According to LAK + Boltzmann transport with a constant mean free path, Ti2Ag intermetallic (space group #139) (r2SCAN-relaxed structure) (remark: not checked against measurements) has a [ρ(B) − ρ(0)]/ρ(0) (orbital, B ⊥ J, mean of three axes, Bλ = 100 T nm) of 0.27 %, a [ρ(B) − ρ(0)]/ρ(0) (orbital, B ⊥ J, mean of three axes, Bλ = 1000 T nm) of 14 %, an orbital magnetoresistance with field parallel to current (average of three axes, B times mean free path = 100 T nm) of 0.20 % and an orbital magnetoresistance with field parallel to current (average of three axes, B times mean free path = 1000 T nm) of 11 %.

According to PBEsol + Boltzmann transport with a constant mean free path, tantalum nickel sulfide (Ta2NiS5) (space group #63) (relaxed using the r2SCAN functional, a the shortest axis and c the longest) (remark: not checked against measurements; without dispersion, so weakly bound layers or chains may lie too far apart; it has a gap, or nearly one, in some functional, so may be no metal) has a [ρ(B) − ρ(0)]/ρ(0) (orbital, B ⊥ J, mean of three axes, Bλ = 100 T nm) of 6.2 %, a [ρ(B) − ρ(0)]/ρ(0) (orbital, B ⊥ J, mean of three axes, Bλ = 1000 T nm) of 97 %, an orbital magnetoresistance with field parallel to current (average of three axes, B times mean free path = 100 T nm) of 3.9 % and an orbital magnetoresistance with field parallel to current (average of three axes, B times mean free path = 1000 T nm) of 23 %.

According to r2SCAN + Boltzmann transport with a constant mean free path, the hafnium platinum silicide HfPtSi (space group #62) (crystal structure from r2SCAN, cell edges b, a, c in order of increasing length) (remark: not checked against measurements; its Fermi surface is small, so slight doping could change this greatly) has a [ρ(B) − ρ(0)]/ρ(0) (orbital, B ⊥ J, mean of three axes, Bλ = 100 T nm) of 5.7 %, a [ρ(B) − ρ(0)]/ρ(0) (orbital, B ⊥ J, mean of three axes, Bλ = 1000 T nm) of 180 %, an orbital magnetoresistance with field parallel to current (average of three axes, B times mean free path = 100 T nm) of 1.4 % and an orbital magnetoresistance with field parallel to current (average of three axes, B times mean free path = 1000 T nm) of 18 %.

At the LAK + Boltzmann transport with a constant mean free path level, the lutetium aluminum boride LuAlB4 (space group #65) (geometry optimized at the r²SCAN level, axis convention c < a < b) (remark: not checked against measurements) shows a [ρ(B) − ρ(0)]/ρ(0) (orbital, B ⊥ J, mean of three axes, Bλ = 100 T nm) of 3.5 %, a [ρ(B) − ρ(0)]/ρ(0) (orbital, B ⊥ J, mean of three axes, Bλ = 1000 T nm) of 63 %, an orbital magnetoresistance with field parallel to current (average of three axes, B times mean free path = 100 T nm) of 1.9 % and an orbital magnetoresistance with field parallel to current (average of three axes, B times mean free path = 1000 T nm) of 25 %.